Relaxed structures from a DFT study of the etch step (*Ge)GeH2(OH) + HF(g) → *GeH + GeH2F(OH)(g) (HF breaking the last Ge-Ge back bond) on Ge(111), with one H on each top Ge atom

They can include metastable forms, forms that only their symmetry keeps from distorting, and reference structures, such as a clean host or a free molecule. Many lattices were held, and may come from another functional. Learned potentials proposed many of the starting structures, and made any amorphous part.

A slab (1 F, 55 Ge, 21 H and 1 O atoms), relaxed in r2SCAN+rVV10 with the first 27 atoms held:
78
Lattice="11.9997 0 0 -5.9999 10.3921 0 0 0 27.5" pbc="T T F"
H 0 0 6
H 4 0 6
H 8 0 6
H -2 3.464 6
H 2 3.464 6
H 6 3.464 6
H -4 6.928 6
H 0 6.928 6
H 4 6.928 6
Ge 0 0 7.541
Ge 4 0 7.541
Ge 8 0 7.541
Ge -2 3.464 7.541
Ge 2 3.464 7.541
Ge 6 3.464 7.541
Ge -4 6.928 7.541
Ge 0 6.928 7.541
Ge 4 6.928 7.541
Ge 0 2.309 8.358
Ge 4 2.309 8.358
Ge 8 2.309 8.358
Ge -2 5.773 8.358
Ge 2 5.773 8.358
Ge 6 5.773 8.358
Ge -4 9.237 8.358
Ge 0 9.237 8.358
Ge 4 9.237 8.358
Ge -0.003 2.315 10.796
Ge 4.002 2.309 10.792
Ge 7.999 2.307 10.79
Ge -1.994 5.77 10.795
Ge 1.997 5.776 10.801
Ge 5.999 5.776 10.799
Ge -4.003 9.236 10.792
Ge 0.007 9.237 10.793
Ge 3.997 9.233 10.801
Ge 2.001 1.154 11.596
Ge 6.002 1.153 11.61
Ge 9.999 1.153 11.608
Ge 0.003 4.619 11.638
Ge 4 4.617 11.612
Ge 8.003 4.616 11.605
Ge -1.997 8.084 11.591
Ge 2.001 8.081 11.635
Ge 6 8.083 11.632
Ge 2.007 1.146 14.03
Ge 9.999 1.153 14.048
Ge 8.005 4.6 14.047
Ge -1.967 8.086 14.024
Ge 6.005 1.154 14.053
Ge 0.002 4.623 14.09
Ge 4.008 4.637 14.056
Ge 2.013 8.073 14.084
Ge 5.995 8.095 14.087
Ge 0.007 0.022 14.847
Ge 8.005 -0.001 14.849
Ge 2.016 3.449 14.82
Ge 5.999 3.463 14.843
Ge -3.97 6.924 14.781
Ge -1.996 10.388 14.827
Ge 10.004 3.454 14.856
Ge 0.004 6.933 14.871
Ge 4.014 6.929 14.908
H 8.008 0.021 16.398
H 0.012 0.073 16.391
H 2.035 3.358 16.376
H 9.99 3.445 16.405
H 6.012 3.458 16.394
H -3.888 6.878 16.352
H -0.072 6.973 16.41
H -2.004 10.376 16.377
H 6.986 7.653 17.164
H 2.191 4.995 17.33
Ge 3.745 6.736 17.324
O 2.135 5.945 17.491
F 6.292 8.111 17.599
H 4.787 5.828 17.982
H 3.553 8.066 18.039

A slab (1 F, 55 Ge, 21 H and 1 O atoms), relaxed in r2SCAN+rVV10 with the first 27 atoms held:
78
Lattice="11.9997 0 0 -5.9999 10.3921 0 0 0 27.5" pbc="T T F"
H 0 0 6
H 4 0 6
H 8 0 6
H -2 3.464 6
H 2 3.464 6
H 6 3.464 6
H -4 6.928 6
H 0 6.928 6
H 4 6.928 6
Ge 0 0 7.541
Ge 4 0 7.541
Ge 8 0 7.541
Ge -2 3.464 7.541
Ge 2 3.464 7.541
Ge 6 3.464 7.541
Ge -4 6.928 7.541
Ge 0 6.928 7.541
Ge 4 6.928 7.541
Ge 0 2.309 8.358
Ge 4 2.309 8.358
Ge 8 2.309 8.358
Ge -2 5.773 8.358
Ge 2 5.773 8.358
Ge 6 5.773 8.358
Ge -4 9.237 8.358
Ge 0 9.237 8.358
Ge 4 9.237 8.358
Ge -0.004 2.312 10.793
Ge 3.994 2.314 10.796
Ge 7.999 2.317 10.795
Ge -2.007 5.769 10.796
Ge 2.004 5.766 10.799
Ge 5.997 5.769 10.806
Ge -4.01 9.235 10.793
Ge 0.001 9.235 10.78
Ge 4.003 9.235 10.796
Ge 1.995 1.152 11.605
Ge 5.999 1.151 11.585
Ge 9.998 1.154 11.608
Ge -0.002 4.619 11.614
Ge 4.001 4.616 11.649
Ge 7.998 4.62 11.644
Ge -1.998 8.085 11.586
Ge 1.999 8.08 11.596
Ge 5.998 8.076 11.636
Ge 1.998 1.148 14.045
Ge 6.002 1.148 14.016
Ge -1.994 8.086 14.018
Ge 2.001 8.076 14.031
Ge 9.999 1.154 14.051
Ge -0.005 4.616 14.058
Ge 3.996 4.617 14.107
Ge 8.002 4.63 14.101
Ge 6.003 8.072 14.089
Ge 1.987 3.448 14.846
Ge 6.006 3.434 14.845
Ge 0 6.932 14.825
Ge -1.991 10.389 14.812
Ge 1.997 10.384 14.815
Ge 5.999 10.39 14.842
Ge -1.997 3.457 14.855
Ge 3.985 6.935 14.86
Ge -3.969 6.95 14.858
H 0.005 0.01 16.395
H 4.022 -0.001 16.365
H 6.019 3.286 16.392
H -1.976 3.441 16.406
H 1.956 3.408 16.396
H -0.004 6.944 16.376
H -3.85 7.022 16.394
H 3.893 6.992 16.395
H 1.98 10.386 16.366
F 6.144 5.828 17.167
H 4.096 3.61 17.664
O 3.886 4.429 18.13
Ge 5.336 5.296 18.627
H 6.354 4.402 19.323
H 4.863 6.548 19.339

A slab (1 F, 55 Ge, 21 H and 1 O atoms), relaxed in r2SCAN+rVV10 with the first 27 atoms held:
78
Lattice="11.9997 0 0 -5.9999 10.3921 0 0 0 27.5" pbc="T T F"
H 0 0 6
H 4 0 6
H 8 0 6
H -2 3.464 6
H 2 3.464 6
H 6 3.464 6
H -4 6.928 6
H 0 6.928 6
H 4 6.928 6
Ge 0 0 7.541
Ge 4 0 7.541
Ge 8 0 7.541
Ge -2 3.464 7.541
Ge 2 3.464 7.541
Ge 6 3.464 7.541
Ge -4 6.928 7.541
Ge 0 6.928 7.541
Ge 4 6.928 7.541
Ge 0 2.309 8.358
Ge 4 2.309 8.358
Ge 8 2.309 8.358
Ge -2 5.773 8.358
Ge 2 5.773 8.358
Ge 6 5.773 8.358
Ge -4 9.237 8.358
Ge 0 9.237 8.358
Ge 4 9.237 8.358
Ge 0.001 2.306 10.791
Ge 4.002 2.302 10.795
Ge 7.998 2.308 10.795
Ge -2.002 5.774 10.792
Ge 2 5.777 10.797
Ge 6 5.773 10.793
Ge -3.999 9.242 10.795
Ge 0.004 9.233 10.799
Ge 3.991 9.234 10.798
Ge 6.002 1.149 11.62
Ge 2.001 1.157 11.624
Ge 10.001 1.153 11.606
Ge 0.001 4.615 11.597
Ge 4.002 4.612 11.601
Ge 8 4.617 11.61
Ge -2 8.083 11.611
Ge 1.999 8.079 11.644
Ge 6 8.085 11.603
Ge 9.996 1.15 14.045
Ge -0.007 4.62 14.032
Ge 4.009 4.613 14.043
Ge 6.009 8.088 14.045
Ge 2.006 1.148 14.071
Ge 6.006 1.145 14.063
Ge 8 4.614 14.053
Ge -1.999 8.083 14.053
Ge 1.991 8.085 14.101
Ge 11.996 0.002 14.847
Ge -1.995 3.457 14.83
Ge 1.997 3.473 14.824
Ge 6.006 3.455 14.845
Ge -3.997 6.924 14.837
Ge 4.013 6.923 14.834
Ge 8.009 0.008 14.87
Ge -0.015 6.911 14.852
Ge -1.992 10.386 14.857
H 8.034 0.049 16.411
H -1.981 3.46 16.38
H 2.001 3.505 16.383
H 6.007 3.457 16.395
H -0.071 6.848 16.393
H 7.994 6.927 16.388
H -1.989 10.378 16.405
H 5.994 10.386 16.397
Ge 4.115 6.877 17.259
H 2.101 5.659 17.557
H 5.074 5.812 17.804
O 2.467 6.47 17.928
H 1.516 7.738 17.941
H 4.37 8.233 17.911
F 1.041 8.569 17.891

A slab (1 F, 55 Ge, 21 H and 1 O atoms), relaxed in r2SCAN+rVV10 with the first 27 atoms held:
78
Lattice="11.9997 0 0 -5.9999 10.3921 0 0 0 27.5" pbc="T T F"
H 0 0 6
H 4 0 6
H 8 0 6
H -2 3.464 6
H 2 3.464 6
H 6 3.464 6
H -4 6.928 6
H 0 6.928 6
H 4 6.928 6
Ge 0 0 7.541
Ge 4 0 7.541
Ge 8 0 7.541
Ge -2 3.464 7.541
Ge 2 3.464 7.541
Ge 6 3.464 7.541
Ge -4 6.928 7.541
Ge 0 6.928 7.541
Ge 4 6.928 7.541
Ge 0 2.309 8.358
Ge 4 2.309 8.358
Ge 8 2.309 8.358
Ge -2 5.773 8.358
Ge 2 5.773 8.358
Ge 6 5.773 8.358
Ge -4 9.237 8.358
Ge 0 9.237 8.358
Ge 4 9.237 8.358
Ge 0 2.31 10.795
Ge 3.995 2.311 10.796
Ge 8.001 2.307 10.794
Ge -1.996 5.773 10.793
Ge 1.998 5.774 10.799
Ge 5.993 5.77 10.797
Ge -4.001 9.233 10.791
Ge -0.003 9.236 10.793
Ge 3.997 9.237 10.794
Ge 1.999 1.147 11.608
Ge 5.997 1.154 11.605
Ge 10.003 1.153 11.614
Ge 0.001 4.617 11.622
Ge 3.995 4.616 11.629
Ge 8.001 4.618 11.601
Ge -2.001 8.081 11.613
Ge 1.998 8.083 11.614
Ge 5.999 8.079 11.607
Ge 6.002 1.134 14.049
Ge 2.001 1.151 14.047
Ge 8.022 4.63 14.044
Ge 5.999 8.078 14.049
Ge 10.002 1.152 14.057
Ge 0 4.622 14.065
Ge 3.981 4.627 14.082
Ge -1.99 8.081 14.056
Ge 2.004 8.072 14.057
Ge -1.995 3.459 14.849
Ge 6.014 3.461 14.784
Ge -3.994 6.934 14.841
Ge -5.994 10.386 14.838
Ge -2.002 10.389 14.845
Ge 2.007 10.383 14.844
Ge 1.985 3.449 14.857
Ge 0.005 6.926 14.86
Ge 4.008 6.937 14.878
H 4.008 0.003 16.395
H 7.997 0.005 16.393
H 1.948 3.396 16.398
H 6.105 3.45 16.357
H 9.995 3.461 16.398
H -3.993 6.921 16.391
H 0.002 6.934 16.406
H -5.988 10.38 16.389
H 4.888 3.385 17.317
Ge 3.915 6.914 17.308
O 2.574 5.832 17.777
F 4.166 3.388 17.92
H 2.911 4.932 17.881
H 5.228 6.41 17.927
H 3.538 8.288 17.864

A slab (1 F, 55 Ge, 21 H and 1 O atoms), relaxed in r2SCAN+rVV10 with the first 27 atoms held:
78
Lattice="11.9997 0 0 -5.9999 10.3921 0 0 0 27.5" pbc="T T F"
H 0 0 6
H 4 0 6
H 8 0 6
H -2 3.464 6
H 2 3.464 6
H 6 3.464 6
H -4 6.928 6
H 0 6.928 6
H 4 6.928 6
Ge 0 0 7.541
Ge 4 0 7.541
Ge 8 0 7.541
Ge -2 3.464 7.541
Ge 2 3.464 7.541
Ge 6 3.464 7.541
Ge -4 6.928 7.541
Ge 0 6.928 7.541
Ge 4 6.928 7.541
Ge 0 2.309 8.358
Ge 4 2.309 8.358
Ge 8 2.309 8.358
Ge -2 5.773 8.358
Ge 2 5.773 8.358
Ge 6 5.773 8.358
Ge -4 9.237 8.358
Ge 0 9.237 8.358
Ge 4 9.237 8.358
Ge 0 2.308 10.792
Ge 3.999 2.309 10.793
Ge 8.001 2.312 10.795
Ge -2.004 5.771 10.793
Ge 2.003 5.778 10.798
Ge 6.003 5.776 10.798
Ge -4.005 9.239 10.793
Ge 0.009 9.233 10.793
Ge 4.003 9.234 10.8
Ge 2.001 1.155 11.612
Ge 6.002 1.152 11.599
Ge 10.002 1.154 11.611
Ge 0.001 4.618 11.603
Ge 4.003 4.618 11.612
Ge 8 4.619 11.627
Ge -1.999 8.085 11.591
Ge 2.007 8.082 11.638
Ge 6.003 8.081 11.63
Ge 6.004 1.147 14.037
Ge -0.001 4.599 14.045
Ge -2.024 8.091 14.024
Ge 1.998 1.154 14.056
Ge 10.003 1.153 14.051
Ge 3.998 4.634 14.056
Ge 8.005 4.628 14.076
Ge 2.016 8.089 14.095
Ge 5.995 8.074 14.078
Ge 4.005 0 14.829
Ge 2.006 3.463 14.845
Ge 5.999 3.454 14.818
Ge 10 3.456 14.85
Ge -0.021 6.923 14.778
Ge 8.004 0.016 14.857
Ge -3.995 6.935 14.867
Ge 4.004 6.925 14.91
Ge 6 10.39 14.852
H -0.108 6.867 16.348
H 0.004 0.014 16.401
H 8.008 0.064 16.4
H 5.995 3.385 16.374
H -1.975 3.452 16.399
H 1.995 3.461 16.395
H -3.921 6.961 16.407
H -1.983 10.376 16.379
H 0.949 7.666 17.178
Ge 4.249 6.752 17.333
H 5.857 5.061 17.368
O 5.868 6.003 17.575
F 1.633 8.125 17.629
H 3.195 5.837 17.964
H 4.385 8.093 18.038
